When AgAu5 in Cm is calculated with DFT (r2SCAN), the bulk elastic modulus is 142 GPa.
When Zn16SnSi7O40 in Cm is calculated with DFT (r2SCAN), the bulk elastic modulus is 97 GPa.
We ran DFT (r2SCAN) on Sc2Cu17 in P6_3/mmc and found that its bulk elastic modulus is 141 GPa.
We ran r2SCAN+rVV10 on Hg3CdSe4 in Pmn21 and found that its bulk elastic modulus is 52 GPa.